According to PBE+U, Cr3FeNa2O8 in C2/m, No. 12 has a mean atomic volume of 11.6 Å^3/atom. According to PBE, ScLiAg2Cl6 in Fm-3m, No. 225 (at 6 GPa) has a m_e* of 0.33 mₑ. At the PET-OMat-S (machine-learned potential) level, Ti3SiC4 in P-43m shows a K_0 of 163 GPa. At the MACE-MPA-0 (machine-learned potential) level, SnSiC2 in P3m1 (-2.25% biaxial strain in the (0001) plane) shows a mean atomic volume of 13.1 Å^3/atom.